Calculations on one Na atom on free-standing monolayer 1H-MoTe2 with one Mo vacancy with HSE06+rVV10 on r²SCAN+rVV10 geometries (remark: not checked against measurements; assumes that the spin changes freely) yield an activation energy for penetration of the sheet from the site where it lands of 1.34 eV. With harmonic transition-state theory on RPBE//rev-vdW-DF2, we obtain for *CH3N(CH3)CHO → *CH3N(CH3)CO + *H over Cu(111) (remark: the reactant is unbound in this method, so this means little) a log10 kf(200 °C) in s⁻¹ of 1.2, a log10 kf(300 °C) in s⁻¹ of 3.2 and a log10 kf(400 °C) in s⁻¹ of 4.6. Calculations on t-HfO2:Sr (P42/nmc) with 3.12% Sr on the cation sublattice and 1.56% charge-compensating V_O on the O sublattice (+2% biaxial strain relative to the polar phase's (111) plane, lowest-energy orientation for this phase, one Hf31SrO63 SQS cell) with r²SCAN+rVV10 (remark: the tetragonal cell is distorted, and is tetragonal only on average) yield a density (ρ) of 10.185 g cm⁻³ and an effective polar phonon frequency ω_eff of 248 cm^-1. With rev-vdW-DF2, we obtain for N2H4 on the (110) surface of molybdenum precovered with 12.5 NH species per nm² (supercell area of 1.12 nm²) a net charge of the adsorbed species by Bader analysis of 0.02 e, a work-function difference between the surface with and without the adsorbate of 0.06 eV and a wavenumber of the stiffest harmonic adsorbate mode of 3359 cm^-1. With r²SCAN+rVV10, we obtain for a C atom (in C2H5; bonded to 3 H and C; one of 2 alike) of the adsorbed product of the step ZnEt* → Zn* + Et* (earlier: ZnEt2 dissociates at its bond to Et) on bare Ir(111) (coverage 0.98 per nm²) (remark: the product may have lower forms) an internuclear distance of the carbon-hydrogen bond of 1.10 Å, a C-C bond distance of 1.52 Å and a height h above the top non-H atom of the adsorbate-free slab of 3.0 Å. Calculations on the homogeneous gas reaction MoOF4 + HCl → Mo(OH)ClF4 (addition route) with PBE0-D3(BJ)//ωB97X-D3(BJ) (remark: not checked against measurements) yield a reaction enthalpy ΔHr (298 K) of 52.8 kJ mol⁻¹. Calculations on Pt/PtSi(011), Si-terminated, axes b < a < c (supercell area of 1.58 nm²) with optB88-vdW//rev-vdW-DF2 (remark: not checked against measurements; the surface itself rearranges; lies above a mixture of thinner and denser layers in rev-vdW-DF2; may be far too high, as forms that rebuild the surface were set aside) yield an average formation energy per adsorbed species at 7.6 per square nanometre, referred to solid platinum of 0.03 eV and an average formation energy per adsorbed species at 10.1 per square nanometre, referred to solid platinum of -0.07 eV. With r²SCAN+rVV10, we obtain for the reaction 1/2 F2(g) → F(surface) on initially clean Ge(100)-p(2×2) with buckled dimers after adsorption of 15.6 F atoms per nm² (1.28 nm² supercell) (remark: this method missed its lab check on metals; a rebuilt layer, which a real surface needn't reach) a mean reaction energy between zero coverage and this coverage of -3.54 eV and a coverage-averaged reaction energy, 12.5 nm⁻² → this coverage of -3.27 eV.